PBEsol on HSE06 geometries predicts that O incorporated on the As sublattice complexed with Se incorporated on the As sublattice in zinc-blende GaAs in F-43m (charge +1, spin 1/2, about Cs symmetry, nucleus: As with 4 Ga at 2.43 to 2.46 Å, 6.32 Å from the atom with the most spin) (remark: this charge is never the stable one; the isotropic part lacks core polarization; in a test radical the isotropic part was over 25% off the all-electron value) has a ⁷⁵As isotropic hyperfine coupling constant a$_{iso}$ of 15.4 MHz and an axial hyperfine interaction parameter b for ⁷⁵As (where A∥ = a + 2b) of 4.88 MHz.